Task: estimate the vdW-DF3-opt2 result for CaZn₂Si₂(100) (I4/mmm, no. 139) (slab thickness = 4.2 Å).
Answer: E_vac − E_F 3.83 eV

Task: estimate the rMS-RPBEl result for CaSn₄Se₆(100) (Cmm2, no. 35) (slab thickness = 8.7 Å).
Answer: E_vac − E_F 4.63 eV

Q: What does MGGAC give for the (110) surface of HfPdAgIn (F-43m) (11.6 Å film)?
A: The E_vac − E_F is 4.40 eV.

Task: estimate the HSE06 result for MoPd₅(010) (Cmmm, no. 65) (slab thickness = 17.4 Å).
Answer: E_vac − E_F 4.45 eV

Task: estimate the r2SCAN result for Se substituting for S (next to 2 Nb and 1 W) in a sheet of NbWS2Te2 (1 in 12) (remark: doubtful: the cells may differ in a second way, such as a distortion that only some of them made, so their differences needn't come from the stated change).
Answer: E_vac − E_F 5.04 eV

Q: What does r2SCAN give for LaRhGa(11-20) (P6₃/mmc, no. 194) (slab thickness = 8.7 Å) (remark: doubtful: the cells may differ in a second way, such as a distortion that only some of them made, so their differences needn't come from the stated change)?
A: The E_vac − E_F is 3.69 eV.

Task: estimate the BEEF-vdW result for Ba₂Ag₃Se₂S₂(100) (I4/mmm, no. 139) (slab thickness = 4.8 Å).
Answer: E_vac − E_F 4.04 eV

Q: What does r2SCAN give for Ta₂V₂C₃(001) (C2/m, no. 12) (slab thickness = 14.9 Å)?
A: The E_vac − E_F is 3.77 eV.

Q: What does HSE06 give for a (110)-cut slab of ordered CoGa₀.₅Al₀.₅ (~8 Å thick, outermost Al replaced by Mn) (remark: doubtful)?
A: The E_vac − E_F is 4.68 eV.

Task: estimate the HSE12s+SOC result for LaRhNiSnSb(100) (P4/nmm, no. 129) (slab thickness = 8.8 Å).
Answer: E_vac − E_F 4.03 eV

Q: What does r2SCAN give for the (110) surface of TiMnFePt (F-43m) (6.4 Å film) (remark: doubtful)?
A: The E_vac − E_F is 4.44 eV.

Task: estimate the PBEsol result for TaNbAsP(010) (Cm, no. 8) (slab thickness = 6.7 Å).
Answer: E_vac − E_F 4.73 eV